Simulation summary

[r2SCAN+rVV10] LiMnP (#70): electron mass in the lightest direction = 0.77 mₑ, electron mass in the heaviest direction = 1.47 mₑ, density-of-states mass of the electrons = 0.96 mₑ, electrons' distance to the next band at their edge = 0.81 eV, electrons' least distance to the next band, among the states near their edge = 0.67 eV, distance from the electrons' edge to the other spin's = 0.00 eV
[r2SCAN+U] MnO (F-43m): electron mass in the lightest direction = 0.36 mₑ, electron mass in the heaviest direction = 0.36 mₑ, density-of-states mass of the electrons = 0.35 mₑ, electrons' distance to the next band at their edge = 2.51 eV, electrons' least distance to the next band, among the states near their edge = 2.43 eV, hole mass in the lightest direction = 4.09 mₑ
[r²SCAN] NaBiO₂ (#15): electron mass in the lightest direction = 0.28 mₑ, electron mass in the heaviest direction = 0.82 mₑ, density-of-states mass of the electrons = 0.45 mₑ, electrons' distance to the next band at their edge = 1.66 eV, electrons' least distance to the next band, among the states near their edge = 1.59 eV, distance from the electrons' edge to the other spin's = 0.00 eV
[a calculation of effective masses (r2SCAN on HSE06's structure, without spin-orbit coupling)] K₂LaBiTe₄ (#10): electron mass in the lightest direction = 0.16 mₑ, electron mass in the heaviest direction = 0.88 mₑ, density-of-states mass of the electrons = 0.58 mₑ, electrons' distance to the next band at their edge = 0.88 eV, electrons' least distance to the next band, among the states near their edge = 0.63 eV, distance from the electrons' edge to the other spin's = 0.00 eV
[a calculation of effective masses (r2SCAN on HSE06's structure, without spin-orbit coupling)] LiCaBi (#189): electron mass in the lightest direction = 0.10 mₑ, electron mass in the heaviest direction = 0.66 mₑ, density-of-states mass of the electrons = 0.30 mₑ, electrons' distance to the next band at their edge = 0.60 eV, electrons' least distance to the next band, among the states near their edge = 0.53 eV, mean hole mass = 0.46 mₑ
[a calculation of effective masses (r2SCAN on HSE06's structure, without spin-orbit coupling)] KCrBr₃ (#62): electron mass in the lightest direction = 0.52 mₑ, electron mass in the heaviest direction = 4.78 mₑ, density-of-states mass of the electrons = 1.52 mₑ, electrons' distance to the next band at their edge = 0.61 eV, electrons' least distance to the next band, among the states near their edge = 0.16 eV, distance from the electrons' edge to the other spin's = 2.22 eV